r2SCAN ΔSCF on r2SCAN+rVV10 geometries predicts that a surface Cu atom (bonded to 2 O; 0.7 Å below the adsorbate-free surface's top heavy atom) beside reacted SiHMe3 (split into C3H9Si (on O) and OH (with O from the slab, with no bond to the surface)) on bare Cu2O(111) (coverage 0.81 per nm²) (remark: its lab check passed, but had no case like this; another termination may be more stable; the surface is metastable, as it has a lower form; includes a rearrangement of the slab; other products may be lower; less sure for a transition metal in a compound) has a Cu 2p3/2 core-level shift with respect to the substrate line of 0.33 eV, a ΔBE_initial(Cu 2p3/2) vs. substrate peak of 0.08 eV and a final-state component of the Cu 2p3/2 CLS (referenced to the substrate line) of 0.25 eV.